{"formula": "α-cristobalite SiO2(101) with 4.9 single silanols per nm²", "case": "reaction O-SiH2I* + O3 → O-SiHI(OOOH)* (oxidant's insertion; following O-H* + SiH2I2 → O-SiH2I* + HI; the grafted Si is bonded to one O of the surface), 1.63 nm² cell", "xc": "r2SCAN+rVV10", "Si-O distance at the transition state (a bond that the reaction forms) [Å]": 3.86, "H-O distance at the transition state (a bond that the reaction forms) [Å]": 1.36, "Si-H distance at the transition state (a bond that the reaction breaks) [Å]": 1.64, "lower bound on the transition state's imaginary frequency [cm-1]": 733}
{"formula": "a-HfO2 with a surface OH coverage of 6.7 per nm²", "case": "reaction SiMe3Cl → SiMe3* + Cl* (SiMe3Cl = chlorotrimethylsilane), 1.19 nm² periodic slab model", "xc": "r2SCAN+rVV10", "remark": "one patch of a glass that a learned potential made", "Si-O distance at the transition state (a bond that the reaction forms) [Å]": 2.01, "Cl-Hf distance at the transition state (a bond that the reaction forms) [Å]": 3.62, "Si-Cl distance at the transition state (a bond that the reaction breaks) [Å]": 2.27, "lower bound on the transition state's imaginary frequency [cm-1]": 54}
{"formula": "amorphous Si3N4 surface with 4.3 F/nm² and 4.3 NH/nm²", "case": "etch step (*N)3SiF + H2O(g) → (*N)2SiF(OH) + *NH (H2O breaking the Si-N back bond), central Si with r(Si–F) = 1.58 Å and r(Si–N) = 1.73, 1.77, 1.80 Å before reaction, scissile bond 1.80 Å, A_cell = 1.16 nm²", "xc": "r2SCAN+rVV10", "remark": "one patch of a glass that a learned potential made; one site of one small amorphous model; the surface is metastable, as it has a lower form", "Si-O distance at the transition state (a bond that the reaction forms) [Å]": 1.83, "N-H distance at the transition state (a bond that the reaction forms) [Å]": 1.62, "O-H distance at the transition state (a bond that the reaction breaks) [Å]": 1.02, "Si-N distance at the transition state (a bond that the reaction breaks) [Å]": 2.34, "lower bound on the transition state's imaginary frequency [cm-1]": 210}
{"formula": "4H-SiC(0001) with a monolayer of H (one on each outermost Si atom)", "case": "etch step (*C)3SiH + H2O(g) → (*C)2SiH(OH) + *CH (H2O breaking the Si-C back bond), lateral cell size: 0.98 nm²", "xc": "r2SCAN+rVV10", "remark": "on the hexagonally stacked one of this polytype's two terraces", "Si-O distance at the transition state (a bond that the reaction forms) [Å]": 1.78, "C-H distance at the transition state (a bond that the reaction forms) [Å]": 1.42, "O-H distance at the transition state (a bond that the reaction breaks) [Å]": 1.17, "Si-C distance at the transition state (a bond that the reaction breaks) [Å]": 2.36, "lower bound on the transition state's imaginary frequency [cm-1]": 1111}
{"formula": "H-terminated Si(111) (one H per surface Si atom)", "case": "etch step (*Si)SiI3 + H2O(g) → *SiH + SiI3(OH)(g) (H2O breaking the last Si-Si back bond), lateral cell size: 1.15 nm²", "xc": "r2SCAN+rVV10", "Si-O distance at the transition state (a bond that the reaction forms) [Å]": 1.79, "Si-H distance at the transition state (a bond that the reaction forms) [Å]": 2.06, "O-H distance at the transition state (a bond that the reaction breaks) [Å]": 1.04, "Si-Si distance at the transition state (a bond that the reaction breaks) [Å]": 3.24, "lower bound on the transition state's imaginary frequency [cm-1]": 304}
{"formula": "clean ruthenium (0001) surface", "case": "reaction Si(OH)(OtBu)3 → Si(OtBu)3* + OH* (Si(OH)(OtBu)3 = tris(tert-butoxy)(hydroxy)silane), 1.01 nm² periodic slab model", "xc": "r2SCAN+rVV10", "remark": "crowded by its periodic images", "Si-O distance at the transition state (a bond that the reaction breaks) [Å]": 1.75, "lower bound on the transition state's imaginary frequency [cm-1]": 92}
{"formula": "clean tungsten (110) surface", "case": "reaction Si(nPr)(OMe)3 → Si(nPr)(OMe)2* + OMe* (Si(nPr)(OMe)3 = trimethoxy(propyl)silane), 1.13 nm² periodic slab model", "xc": "r2SCAN+rVV10", "Si-O distance at the transition state (a bond that the reaction breaks) [Å]": 2.58, "lower bound on the transition state's imaginary frequency [cm-1]": 180}